Simulation summary

HSE06 + SOC run on ZnInAlTe3Se (P1), electron transport finished: Seebeck coefficient at 600 K and a carrier concentration of 1e+18 cm⁻³ = -551 uV/K, Seebeck coefficient at 600 K and a carrier concentration of 1e+19 cm⁻³ = -356 uV/K, Seebeck coefficient at 600 K and a carrier concentration of 1e+20 cm⁻³ = -180 uV/K, Seebeck coefficient at 600 K and a carrier concentration of 1e+21 cm⁻³ = -62 uV/K
r2SCAN + SOC run on La4PdO7 (C2/m), electron transport (remark: The undoped crystal's own electrons and holes change the coefficient by 10 μV/K or more up to 10¹⁸ per cm³ at 600 K and up to 10¹⁹ at 900 K, and the second set's often at heavier doping and lower temperature too. Those values hang on the gap, and on giving electrons and holes the same relaxation time. r2SCAN usually makes a gap too narrow. HSE06 gives these bands a gap of 2.17 eV) finished: Seebeck coefficient at 600 K and a carrier concentration of 1e+18 cm⁻³ = -580 uV/K, Seebeck coefficient at 600 K and a carrier concentration of 1e+19 cm⁻³ = -422 uV/K, Seebeck coefficient at 600 K and a carrier concentration of 1e+20 cm⁻³ = -228 uV/K, Seebeck coefficient at 600 K and a carrier concentration of 1e+21 cm⁻³ = -61 uV/K
r2SCAN + SOC run on ilmenite-type ZnGeO3 (R-3), electrons finished: Seebeck coefficient at 600 K and a carrier concentration of 1e+18 cm⁻³ = -411 uV/K, Seebeck coefficient at 600 K and a carrier concentration of 1e+19 cm⁻³ = -220 uV/K, Seebeck coefficient at 600 K and a carrier concentration of 1e+20 cm⁻³ = -74 uV/K
r2SCAN + SOC run on NASICON-type CdZr4(PO4)6, electron transport (remark: The electrons are so heavy that they may hop rather than move in bands, which the calculation assumes) finished: Seebeck coefficient at 600 K and a carrier concentration of 1e+18 cm⁻³ = -726 uV/K, Seebeck coefficient at 600 K and a carrier concentration of 1e+19 cm⁻³ = -528 uV/K, Seebeck coefficient at 600 K and a carrier concentration of 1e+20 cm⁻³ = -328 uV/K, Seebeck coefficient at 600 K and a carrier concentration of 1e+21 cm⁻³ = -111 uV/K